DFT results

TmAsS (space group Pnma)
functional: r2SCAN meta-GGA
dν/dP of the highest-wavenumber mode: 4.6 cm-1/GPa
γ_i of the highest-frequency mode: 1.60
γ_min for phonon modes with ω ≥ 50 cm-1: 1.1
bulk modulus: 95 GPa

NH4Gd(C2O4)2·H2O (space group P2/c)
functional: r2SCAN+rVV10
dν/dP of the highest-wavenumber mode: -36.1 cm-1/GPa
γ_i of the highest-frequency mode: -0.30
bulk modulus: 29 GPa